Q: What does PBEsol (partly with r2SCAN force constants) + T-matrix and Boltzmann transport give for a W-on-Si substitution in zinc blende SiC (charge state 0, 2 unpaired spins) (remark: the same calculation in r2SCAN missed its lab check; leaves out scattering by the defect's spin or reorientation; rough, as it's largely extrapolated to long waves; from a small supercell, whose images affect the defect strongly; the force constants are rough; sensitive to a small gap between the defect's levels)?
A: The kL (300 K, defect conc. 1e21 cm⁻³) is 42.3 W m⁻¹ K⁻¹.